Computed values

According to GGA-PBEsol, PSbO4 (space group Cmmm) has an average volume per atom of 10.8 A^3/atom.